Calculated properties

HSE06 on r2SCAN geometries predicts that an O atom (bonded to 2 In and 1 Zn; 2.81 Å from the defect) at interstitial H (charge +1; as a hydroxyl; nearest metals Ga at 2.3 Å, Ga at 2.7 Å, Zn at 2.7 Å, In at 2.8 Å and Zn at 3.0 Å) in melt-quenched amorphous InGaZnO4 (quench rate 270 K/ps) (remark: such values missed their lab check; a learned potential made the glass) has a quadrupole coupling C_Q of ¹⁷O of 5.24 MHz.